formula & symmetry & theory & refractive index n_a at 589 nm & refractive index at 589 nm for light polarized along b & refractive index for 589 nm light polarised parallel to the c-axis \\
\hline
Cl7 K1 Na2 Sn2 & Imm2 & r2SCAN+rVV10 shifted to the HSE06 gap & 2.30 & 2.03 & 2.09 \\